Q: What does HSE12 give for GeInPd₄Pt in P4/mmm?
A: The density of electronic states g(E) within roughly 0.4 eV on either side of the Fermi level is 0.240 states/eV per atom.

Q: What does PBEsol give for Pt substituting for Tl (site 1 of 2) in Tl2HgGeBr6 in R3 (1 in 6)?
A: The avg. dopant–NN distance (6 neighbors) is 2.564 Å and the ΔV/V (per-atom volumes) is 6.591 %.

Task: estimate the HSE06 result for a neutral Ir-on-Ta antisite defect (Ir_Ta) in Ir₅Ta in Cmmm (supercell of 36 atoms).
Answer: density of electronic states g(E) within roughly 0.4 eV on either side of the Fermi level 0.565 states/eV per atom

Task: estimate the PBEsol result for the (101̄0) facet of AsSe₃Ti₃ in P6₃/m (film thickness 8.5 Å).
Answer: workfunction 4.38 eV

Q: What does PBEsol give for As₄CdIn₂Sn in I4̄2m?
A: The volume is 28.1 Å3/atom.

Task: estimate the PBEsol result for a neutral Pt-on-Bi antisite in PtBiSb in P213 (24-atom cell).
Answer: density of electronic states g(E) within roughly 0.4 eV on either side of the Fermi level 0.352 states/eV per atom

Task: estimate the LDA+SOC result for a (100)-oriented film of Ir₈Rh (t_film ≈ 8 Å, surface ∥ parent {110}_cubic, outermost Ir → Co).
Answer: net magnetization 0.73 μ_B/atom

Task: estimate the rVV10 result for HfTaSeTe3 in Pm.
Answer: volume 28.3 Å3/atom

Q: What does HISS give for the (0001) facet of Pt₂Te in P6₃/mmc (film thickness 4.3 Å) (remark: doubtful: it includes the strain energy of another functional's geometry)?
A: The specific surface energy is 2.01 J/m².

Task: estimate the HSE06 result for Sn-site Mn (Mn_Sn) in Ca₆OSn₂ in Fm3̄m (site fraction 1/8) (remark: doubtful: the k-mesh, or the interpolation on it, may be too coarse).
Answer: computed max. energy gap near EF 0.321 eV, computed energy gap between occupied and unoccupied states 0.321 eV, net μ_spin per cell 1 μB and maximum spin magnetic moment on a single atom 4.199 μB

Q: What does HSE06 give for the (112̄0) facet of ordered ZnS₀.₇₅Te₀.₂₅ in R3m (film thickness 3.9 Å)?
A: The specific surface energy is 0.23 J/m².

Q: What does PET-OMAD-S (machine-learned potential) give for SnTiZr in P4/nmm?
A: The polycrystalline shear modulus in the Voigt-Reuss-Hill approximation is 31.36 GPa, the Hill-averaged Young's modulus is 85.58 GPa, the C11 is 113.4 GPa, the C12 is 105.3 GPa, the C13 is 83.05 GPa and the C33 is 189.9 GPa.

Task: estimate the PBEsol result for the (001) surface of ScMoO4F in C2/m (14.8 Å film).
Answer: specific surface energy 0.36 J/m²

Task: estimate the r2SCAN result for Si-site Ga (Ga_Si) (site 2 of 2) in ordered Pt₂Ge₀.₂Si₀.₈ in P1̄ (site fraction 1/8).
Answer: density of electronic states g(E) within roughly 0.4 eV on either side of the Fermi level 0.224 states/eV per atom

Task: estimate the r2SCAN result for Ti-site Mn (Mn_Ti) (next to 8 Ga and 4 Ti) in Ga₅Ti₃ in Pmmm (site fraction 1/12).
Answer: lattice parameter along the a axis 3.854 Å, unit-cell parameter b 3.968 Å, lattice constant c 8.046 Å, avg. dopant–NN distance (12 neighbors) 2.790 Å and ΔV/V (per-atom volumes) -0.441 %

Task: estimate the LDA result for a sheet of PtVMoSe6 in Cm (1 layer).
Answer: density of electronic states g(E) within roughly 0.2 eV on either side of the Fermi level 0.451 states/eV per atom